When a Zn atom (neighbours O at 1.82, 2.00, 2.02 and 2.04 Å; nearest metal In at 2.77 Å) in low-density a-InGaZnO₄ (ρ = 4.75 g/cm³) (pristine, quenched model 5) is calculated with r2SCAN ΔSCF (remark: not checked against measurements; a learned potential made the glass), the core-level Zn 2p binding-energy shift (relative to its element's mean in the defect-free film) is 0.07 eV.